First-principles data

| compound | space group | system | lab value | theory | result |
|---|---|---|---|---|---|
| Co₁₁Hf₂ | P1̄ | - | - | r2SCAN | magnetic moment per atom 1.37 μB/atom |
| TaV2C2P | P63/mmc | no spin | - | r2SCAN | formation energy per atom -0.72 eV/atom |
| I₂Sr | Pbcn | - | I2Sr (Pbca): density 4549 kg/m³ (298 K) | vdW-DF3-opt2 | density ρ 4.14 g/cm³; decomposition energy ΔE_d (compound minus competing phases) 35 meV per atom |
| CSn₃Ti₂Zr₃ | P6₃/mcm | - | - | r2SCAN | formation energy per atom -0.74 eV/atom |
| As₂CuLiMn₂ | P4̄m2 | - | - | r2SCAN | cell volume per atom 17.0 Å^3/atom |
| Ba3Mo4O13 | I4/mmm | - | - | r2SCAN | largest site-resolved magnetic moment 0.47 μB; μ_0M_s 0.00 T; spin polarization ratio at the Fermi energy (absolute value) 0.0 %; energy by which FM order is favored over the best competing order -28 meV per magnetic atom |
| CaCo4O5 | C2/m | - | - | r2SCAN+U | formation energy per atom -1.61 eV/atom |
| KFeO2 | I-4 | - | - | r2SCAN+U | magnetic moment per atom 0.14 μB/atom |
| C₂Cl₄Li₃Lu₃ | P3̄m1 | - | - | HSE06 | theoretical E_g (direct) 1.16 eV |
| K₂O₁₁P₄ | C2 | - | - | PBEsol | magnetic moment per atom 0.00 μB/atom |
| Br₆LiRb₂Y elpasolite | - | - | Br6LiRb2Y (phase not stated): density 3.8 g/cm³ (Ce-doped) | r2SCAN+rVV10 | density ρ 3.87 g/cm³; decomposition energy ΔE_d (compound minus competing phases) 11 meV per atom; cohesive energy (E_coh) 3.69 eV/atom |
| NaCrH4 | P-421m | - | - | r2SCAN | largest site-resolved magnetic moment 2.08 μB; μ_0M_s 0.00 T; energy by which FM order is favored over the best competing order -115.2 meV per magnetic atom |